First-principles data

| Compound | Symmetry | Theory | Remark | Energy relative to the composition-weighted average of Ba2HfZrO6 and Sr2HfZrO6 in their P4/mmm forms [meV/atom] |
|---|---|---|---|---|
| BaSrHfZrO6 | Pmmm | PBEsol | doubtful: the cell and its end members may not have kept one structure | 1.494 |